Simulation summary

PBEsol gives the (11-20) surface plane of AlScYN3 [P3m1] (film thickness 9.5 Å) an E_surf of 2.08 J/m2.